We ran PET-OMat-S (machine-learned potential) on Eu2SeTe [P4/mmm] and found that its bulk modulus is 37 GPa.
We ran PET-OMat-S (machine-learned potential) on Cd7MgSe8 [P3m1] and found that its bulk modulus is 45 GPa.